Q: What does HSE06 hybrid DFT give for a beryllium substitutional on copper in cuprite dicopper oxide (12.5% Be doping) (remark: doubtful)?
A: The calculated widest gap near the Fermi level is 0.727 eV.
In the lab, undoped Cu2O (Pn-3m) shows a band gap of 2.0 eV (0 K).

Task: estimate the optPBE-vdW result for an ytterbium substitutional on scandium in AlAuLiSc (space group No. 216) (sublattice concentration 1/8) (remark: 4f levels left out).
Answer: calculated widest gap near the Fermi level 0.341 eV and calculated gap between filled and empty levels 0.000 eV